Calculations on A15 V3Pt in Pm-3n with PBEsol+DMFT yield a largest long-lived d-shell local moment in the paramagnetic state of 0.325 Bohr magnetons, a largest unscreened (instantaneous) d-shell local moment of 1.910 Bohr magnetons and a quasiparticle mass renormalisation of 1.335.
With PBEsol+DMFT, we obtain for TiCo2Pt in P4/mmm, tetragonal a largest long-lived d-shell local moment in the paramagnetic state of 0.323 Bohr magnetons, a largest unscreened (instantaneous) d-shell local moment of 1.593 Bohr magnetons and a quasiparticle mass renormalisation of 1.562.
Calculations on Ti2ON in P4/mmm, tetragonal with PBEsol+DMFT yield a largest long-lived d-shell local moment in the paramagnetic state of 0.213 Bohr magnetons, a largest unscreened (instantaneous) d-shell local moment of 1.510 Bohr magnetons and a quasiparticle mass renormalisation of 1.321.
Calculations on LaNi in P63/mmc with PBEsol+DMFT yield a largest long-lived d-shell local moment in the paramagnetic state of 0.036 Bohr magnetons, a largest unscreened (instantaneous) d-shell local moment of 1.016 Bohr magnetons and a quasiparticle mass renormalisation of 1.108.
With PBEsol+DMFT, we obtain for Fe2CoPdNi4 in P4/mmm, tetragonal (1/1 superlattice) a largest long-lived d-shell local moment in the paramagnetic state of 2.562 Bohr magnetons and a largest unscreened (instantaneous) d-shell local moment of 2.776 Bohr magnetons.
Calculations on HfV2P in Cmcm with PBEsol+DMFT yield a largest long-lived d-shell local moment in the paramagnetic state of 0.167 Bohr magnetons, a largest unscreened (instantaneous) d-shell local moment of 1.857 Bohr magnetons and a quasiparticle mass renormalisation of 1.229.
Calculations on LaCoGe3 in I4mm with PBEsol+DMFT yield a largest long-lived d-shell local moment in the paramagnetic state of 0.093 Bohr magnetons, a largest unscreened (instantaneous) d-shell local moment of 1.367 Bohr magnetons and a quasiparticle mass renormalisation of 1.138.
Calculations on ZrNb2Mn in P4/mmm, tetragonal with PBEsol+DMFT yield a largest long-lived d-shell local moment in the paramagnetic state of 0.254 Bohr magnetons, a largest unscreened (instantaneous) d-shell local moment of 1.879 Bohr magnetons and a quasiparticle mass renormalisation of 1.157.
With PBEsol+DMFT, we obtain for CoPd3 in P63/mmc a largest long-lived d-shell local moment in the paramagnetic state of 1.874 Bohr magnetons and a largest unscreened (instantaneous) d-shell local moment of 2.015 Bohr magnetons.
With PBEsol+DMFT, we obtain for Hf2CrZn in P4/mmm a largest long-lived d-shell local moment in the paramagnetic state of 0.650 Bohr magnetons, a largest unscreened (instantaneous) d-shell local moment of 2.015 Bohr magnetons and a quasiparticle mass renormalisation of 1.336.
With PBEsol+DMFT, we obtain for VSeS in P-3m1, trigonal (2/2 superlattice) a largest long-lived d-shell local moment in the paramagnetic state of 0.465 Bohr magnetons, a largest unscreened (instantaneous) d-shell local moment of 1.874 Bohr magnetons and a quasiparticle mass renormalisation of 1.456.
Calculations on MnAsTe2 in R-3m, rhombohedral (1/1 superlattice) with PBEsol+DMFT yield a largest long-lived d-shell local moment in the paramagnetic state of 3.813 Bohr magnetons and a largest unscreened (instantaneous) d-shell local moment of 3.896 Bohr magnetons.
Calculations on Fe2Pt2NiAuCu2 in P-4m2, tetragonal (1/1 superlattice) with PBEsol+DMFT yield a largest long-lived d-shell local moment in the paramagnetic state of 2.756 Bohr magnetons and a largest unscreened (instantaneous) d-shell local moment of 2.904 Bohr magnetons.
With PBEsol+DMFT, we obtain for ordered Sc2Zr0.5Ti0.5O in P-6m2, hexagonal (1/1 superlattice) a largest long-lived d-shell local moment in the paramagnetic state of 0.238 Bohr magnetons, a largest unscreened (instantaneous) d-shell local moment of 1.694 Bohr magnetons and a quasiparticle mass renormalisation of 1.064.
With PBEsol+DMFT, we obtain for Fe3CoAl2In2 in P4mm, tetragonal (2/2 superlattice) a largest long-lived d-shell local moment in the paramagnetic state of 1.880 Bohr magnetons, a largest unscreened (instantaneous) d-shell local moment of 2.297 Bohr magnetons and a quasiparticle mass renormalisation of 3.618.
Calculations on RuB in P-6m2 with PBEsol+DMFT yield a largest long-lived d-shell local moment in the paramagnetic state of 0.062 Bohr magnetons, a largest unscreened (instantaneous) d-shell local moment of 1.507 Bohr magnetons and a quasiparticle mass renormalisation of 1.126.
Calculations on ordered FeCo2Al0.5Ga0.5 in P4/nmm, tetragonal (2/2 superlattice) with PBEsol+DMFT yield a largest long-lived d-shell local moment in the paramagnetic state of 2.594 Bohr magnetons and a largest unscreened (instantaneous) d-shell local moment of 2.796 Bohr magnetons.
Calculations on C15 NbCo2 in Fd-3m with PBEsol+DMFT yield a largest long-lived d-shell local moment in the paramagnetic state of 0.249 Bohr magnetons, a largest unscreened (instantaneous) d-shell local moment of 1.754 Bohr magnetons and a quasiparticle mass renormalisation of 1.396.
With PBEsol+DMFT, we obtain for Fe3Ge in Pm-3n a largest long-lived d-shell local moment in the paramagnetic state of 1.480 Bohr magnetons, a largest unscreened (instantaneous) d-shell local moment of 2.191 Bohr magnetons and a quasiparticle mass renormalisation of 3.488.
Calculations on TiWMn in I4mm with PBEsol+DMFT yield a largest long-lived d-shell local moment in the paramagnetic state of 0.051 Bohr magnetons, a largest unscreened (instantaneous) d-shell local moment of 1.846 Bohr magnetons and a quasiparticle mass renormalisation of 1.156.
With PBEsol+DMFT, we obtain for FePt4Pd3 in I4/mmm, tetragonal a largest long-lived d-shell local moment in the paramagnetic state of 2.964 Bohr magnetons and a largest unscreened (instantaneous) d-shell local moment of 3.100 Bohr magnetons.
Calculations on FePtNi2 in I-4m2 with PBEsol+DMFT yield a largest long-lived d-shell local moment in the paramagnetic state of 2.620 Bohr magnetons and a largest unscreened (instantaneous) d-shell local moment of 2.831 Bohr magnetons.
Calculations on MnCo2Al2Ga2 in P4mm, tetragonal (1/1 superlattice) with PBEsol+DMFT yield a largest long-lived d-shell local moment in the paramagnetic state of 1.519 Bohr magnetons, a largest unscreened (instantaneous) d-shell local moment of 2.335 Bohr magnetons and a quasiparticle mass renormalisation of 2.624.
With PBEsol+DMFT, we obtain for Cs2MnCdBr6 in P-6m2, hexagonal (2/2 superlattice) (remark: not the ground state) a largest long-lived d-shell local moment in the paramagnetic state of 4.869 Bohr magnetons and a largest unscreened (instantaneous) d-shell local moment of 4.882 Bohr magnetons.